Within DFT-r2SCAN, the Si_Hf-Si_Hf complex in monoclinic HfO2 (P2_1/c) (C1 geometry, q = 0) is found to have a mean distance from Si to 3 O neighbours (for the defect's Si with the shorter distance to its nearest O) of 1.660 Å, a mean distance from Si to 3 O neighbours (for the defect's Si with the longer distance to its nearest O) of 1.749 Å and a net spin moment of 0 μB.